DFT results

GFN1-xTB (tight binding) gives ordered Ge0.75Si0.25 (C2/m) ((001) plane strained biaxially by -2%) (remark: without LO-TO splitting) an ω_max(Γ) of 451 cm⁻¹. PBEsol gives Ta2VC3 (tantalum vanadium carbide) (Immm) a longest C bond length in the first coordination shell of 2.217 Å.